Calculated properties

Crystal  Symmetry  Case  Method  Surface energy [J/m²]
InS  Fm$\bar{3}$m, No. 225  (211) face  r²SCAN+rVV10  0.12
ThNi2RuBe2  Cmmm  (041) surface, no spin  r2SCAN  2.17